First-principles data

Q: What does DFT (PBEsol) give for InAl2B3N6 [#8] (remark: doubtful: the cell and its end members may not have kept one structure)?
A: The ΔH_mix relative to InAl5N6 (Cm) and InB5N6 (Cm) is 218.7 meV/atom.